Calculated properties

CsCeP2S6 (space group P21/c); r²SCAN+rVV10; electric field gradient V_zz at Cs 2.60 ×10²¹ V/m²; quadrupole asymmetry parameter for cesium 0.50; magnitude of e²qQ/h at the Cs site 0.216 MHz; position of the highest-frequency peak in the cesium NQR spectrum 0.045 MHz
LiTlSnBr6 (space group P-31c); r²SCAN+rVV10; average net Bader charge per Li atom 0.91 e; average net Bader charge per Tl atom 0.73 e; average net Bader charge per Sn atom 1.80 e; average net Bader charge per Br atom -0.57 e